Calculated properties

## zincblende SiGe (F4̄3m, No. 216), interstitial H atom, an ordered alloy, charge 0, spin 1/2, about C3v symmetry, nucleus: Ge with 4 Si at 2.38 to 2.41 Å and 1 H at 2.69 Å, 3.86 Å from the atom with the most spin, mean of 3 alike
DFT-HSE06 results
remark: this charge is never the stable one; probably depends on the cell's size; sensitive to the k-mesh; the isotropic part lacks core polarization
smallest-magnitude principal value of the ⁷³Ge hyperfine tensor: -4.49 MHz
intermediate-magnitude principal value of the ⁷³Ge hyperfine tensor: -4.65 MHz
germanium-73 hyperfine interaction along the principal axis of strongest coupling: -9.40 MHz

## α-germanium, divacancy, at the measured lattice, charge -1, spin 1/2, about Cs symmetry, nucleus: Ge with 4 Ge at 2.45 to 2.54 Å, 3.97 Å from the atom with the most spin, mean of 2 alike
DFT-HSE06 results
remark: this charge is never the stable one; may be spin-contaminated; the isotropic part lacks core polarization
smallest-magnitude principal value of the ⁷³Ge hyperfine tensor: -7.77 MHz
intermediate-magnitude principal value of the ⁷³Ge hyperfine tensor: -7.88 MHz
germanium-73 hyperfine interaction along the principal axis of strongest coupling: -11.4 MHz

## rutile GeO2 (P42/mnm), vacancy of Ge next to a vacancy of O, charge -1, spin 1/2, about Cs symmetry, nucleus: Ge with 6 O at 1.87 to 1.95 Å, 3.36 Å from the atom with the most spin
DFT-HSE06 results
remark: the isotropic part lacks core polarization
smallest-magnitude principal value of the ⁷³Ge hyperfine tensor: 0.47 MHz
intermediate-magnitude principal value of the ⁷³Ge hyperfine tensor: 0.65 MHz
germanium-73 hyperfine interaction along the principal axis of strongest coupling: 0.66 MHz